rev-vdW-DF2 predicts that mercury tin zinc selenide (HgSn₂ZnSe₄) [No. 12] (remark: doubtful: it includes the strain energy of another functional's geometry) has a formation energy of -0.35 eV per atom.